Compound, System, Method, Remark, ¹⁷O C_Q [MHz], EFG asymmetry parameter η
a-InGaZnO4 (cooling rate 270 K/ps), "O atom (bonded to 1 In, 1 Ga and 1 Zn at 2.01 to 2.12 Å), pristine structure from quench run 3", r2SCAN, such values missed their lab check; a learned potential made the glass, 3.10, 0.15